When orthorhombic CaZrO3 in Amm2 (on the lattice of PbZrO3) is calculated with HSE06, the calculated smallest direct gap is 5.567 eV and the median of the optical transition energies is 10.01 eV.